Calculated properties

| Compound | Space group | System | Method | Remark | Result |
|---|---|---|---|---|---|
| W2Ta | C2/m | (001) surface, 6.1 Å thin film | N12 | doubtful: it includes the strain energy of another functional's geometry | surface energy σ 3.76 J/m² |
| α-PbO2-type GeO2 | - | substitutional boron on the germanium site, 1 out of 8 | r²SCAN | - | length of lattice vector a 4.286 Å; unit-cell edge length b 5.366 Å; c-axis lattice parameter 4.729 Å; average bond length at the dopant site (6 nearest neighbors) 1.873 Å; per-atom volume change ΔV/V_0 -0.730 % |
| sanguite (KCuCl3) | P21/c | (001) surface, 8.6 Å film | GGA-PBEsol | not the ground state; doubtful | CBM depth below vacuum 5.67 eV |
| TaBaSe3 | P63/mmc | (10-10) surface, 12.3 Å thin film | GGA-PBEsol | - | workfunction 3.31 eV |
| In2CuSb2 | P21/c | (001) surface, 11.2 Å thin film | r²SCAN | - | workfunction 3.95 eV |
| Zn2Ni2NbTi | P-3m1 | (10-10) surface, 14.7 Å thin film | r²SCAN+rVV10 | - | surface energy σ 2.78 J/m² |
| ZnZr5 | P4/mmm | - | HSE06 | - | near-Fermi-level density of states (DOS, window half-width ≈ 0.2 eV) 1.014 states/eV per atom |
| YK2O6I | Fm-3m | (110) surface, 11.6 Å thin film | GGA-PBEsol | - | CBM depth below vacuum 3.99 eV |